compound & space group & method & result \\
\hline
RbNaBeI4 & P21/m & r2SCAN+rVV10 & mean Bader basin volume V_Bader of Rb 30.0 Å³; mean Bader basin volume V_Bader of Na 10.9 Å³; mean Bader basin volume V_Bader of Be 2.6 Å³; mean Bader basin volume V_Bader of I 53.2 Å³ \\
La-Zr-Pd compound La3ZrPd12 & #123 & r2SCAN & mean Bader basin volume V_Bader of La 18.0 Å³; mean Bader basin volume V_Bader of Zr 12.8 Å³; mean Bader basin volume V_Bader of Pd 18.3 Å³ \\
Ti-Mo-Zn compound Ti2MoZn & #123 & r2SCAN & mean Bader basin volume V_Bader of Ti 11.2 Å³; mean Bader basin volume V_Bader of Mo 21.4 Å³; mean Bader basin volume V_Bader of Zn 19.0 Å³ \\
tantalum iridium germanide TaIr2Ge2 & #58 & r2SCAN & mean Bader basin volume V_Bader of Ta 13.1 Å³; mean Bader basin volume V_Bader of Ir 18.4 Å³; mean Bader basin volume V_Bader of Ge 14.2 Å³ \\
Mg-Zr-Hg compound MgZrHg2 & #123 & r2SCAN & mean Bader basin volume V_Bader of Mg 6.5 Å³; mean Bader basin volume V_Bader of Zr 16.9 Å³; mean Bader basin volume V_Bader of Hg 29.6 Å³ \\
Y-Ga-Al compound YGa5Al & #123 & r2SCAN & mean Bader basin volume V_Bader of Y 15.5 Å³; mean Bader basin volume V_Bader of Ga 22.2 Å³; mean Bader basin volume V_Bader of Al 9.1 Å³ \\
Rh7Zn & Fm-3m & r2SCAN & mean Bader basin volume V_Bader of Rh 14.2 Å³; mean Bader basin volume V_Bader of Zn 10.0 Å³ \\
niobium phosphide Nb3P & #82 & r2SCAN & mean Bader basin volume V_Bader of Nb 16.0 Å³; mean Bader basin volume V_Bader of P 17.9 Å³ \\